{"compound": "La2Ir3Ge", "space_group": "R-3m", "method": "rSCAN", "DOS within ~0.2 eV of EF [states/eV per atom]": 0.566}
{"compound": "MgZn3S2Te2", "space_group": "R3m", "method": "PET-OMAD-S (machine-learned potential)", "stiffness matrix element C44 [GPa]": 20.28, "νH": 0.316, "longitudinal wave velocity of the polycrystalline aggregate [km s⁻¹]": 4.317, "transverse sound velocity vt of the polycrystalline aggregate [km s⁻¹]": 2.241, "Debye temperature from elastic wave velocities [K]": 257.6}